Computed values

[MACE-MPA-0 (machine-learned potential)] Zr3NbGa2C2 (#187): formation energy = -0.7 eV per atom
[OFR2] La2AsSb (#227) (remark: doubtful: it includes the strain energy of another functional's geometry): formation energy = -1.6 eV per atom